Calculated properties

Calculations on hexagonal yttrium(III) hydroxide with r²SCAN+rVV10 yield a ρ of 3.91 g/cm3, a formation energy with respect to competing phases of -28 meV per atom and an atomisation energy per atom of 4.99 eV/atom. In the lab, it shows a density of 3.81 g/cm³ (hexagonal).

Calculations on PaMnSi2 (space group Cmcm) with r2SCAN meta-GGA yield a net spin moment of 0.0 μB/atom.